DFT results

We ran r2SCAN with a full core hole on the O atom (of those within 4 Å) whose 1s level changes most at an O vacancy (charge 0) in amorphous oxide with a metal composition of In:Ga:Zn = 1:3:2 (remark: such values missed their lab check; a learned potential made the glass; some sites include a lasting rearrangement of the glass) and found that its 1σ width of the distribution of O K-edge spectral centroids over 32 absorbing sites is 0.21 eV, its O K-edge XAS centroid (528–548 eV, 1 eV broadening, calibrated to the measured ZnO peak), averaged over the 10 sites bonded to 2 Ga and 1 Zn is 538.74 eV, its O K-edge XAS centroid (528–548 eV, 1 eV broadening, calibrated to the measured ZnO peak), averaged over the 5 sites bonded to 1 Ga and 3 Zn is 538.74 eV, its centre of gravity of the oxygen K-edge absorption spectrum over 528–548 eV, with 1 eV broadening and calibration to the measured peak of ZnO, averaged across the 4 sites with 1 In, 2 Ga and 1 Zn as bonded neighbours is 538.56 eV and its centre of gravity of the oxygen K-edge absorption spectrum over 528–548 eV, with 1 eV broadening and calibration to the measured peak of ZnO, averaged across the 3 sites with 1 In, 1 Ga and 1 Zn as bonded neighbours is 538.62 eV.